Simulation summary

crystal  space group  functional  volume [Å³/atom]
LiSrBiMoO₆  P2₁, monoclinic  DFT (r2SCAN)  13.3